DFT results

r2SCAN+rVV10 predicts that the NF3 (10-10) surface (P6_3) has a surface formation energy of 0.08 J/m2. DFT (r2SCAN) gives the (112) surface of ScTi(BO3)2 (P-1) a surface formation energy of 0.94 J/m2. DFT (PBEsol) predicts that ThSi2-type YSi2 has a compression modulus of 95 GPa. DFT (r2SCAN) predicts that the PbLa10S16 (001) surface (P-4) has a surface formation energy of 0.68 J/m2.